According to DFT-PBEsol, the (11-20) surface of NiAg2Cu4 [R3m] (4.0 Å film) has a work function of 4.5 eV.

According to hybrid DFT (HSE06), the (010) surface of WRuCu2Al6 [Amm2] (6.4 Å film) has a work function of 4.6 eV.

At the r2SCAN+SOC level, HfTi2V2N5(1 1 0) surface [I4/mmm] (8.5 Å film) shows a work function of 2.8 eV.

At the DFT (r2SCAN) level, the (110) surface of AgZn2Ga [P4/mmm] (4.8 Å film) (remark: doubtful) shows a work function of 4.4 eV.

According to r2SCAN+D3(BJ)+SOC, the (001) surface of Mg5Pt2 [C2/c] (11.2 Å film) has a work function of 3.9 eV.

According to DFT (r2SCAN), Sr4RhPt(0 0 1) surface [C2/c] (5.6 Å film) has a work function of 2.4 eV.

According to HISS+SOC, AuZn(0 0 1) surface [P2_13] (7.5 Å film) has a work function of 4.8 eV.

At the hybrid DFT (HSE06) level, Nb2IrPd(1 1 0) surface [P4/mmm] (6.0 Å film) shows a work function of 4.2 eV.

At the HSEsol level, MoSn5(1 0 0) surface [I4/mcm] (10.7 Å film) shows a work function of 4.5 eV.

At the MGGAC level, the (110) surface of MgPd2Sb [Fm-3m] (4.6 Å film) shows a work function of 4.2 eV.

According to DFT-PBEsol, CaMnNiP2(1 0 0) surface [I-4m2] (5.7 Å film) has a work function of 4.0 eV.

At the HISS level, Sr2Ga2Ge(0 1 0) surface [C2/m] (8.4 Å film) shows a work function of 3.4 eV.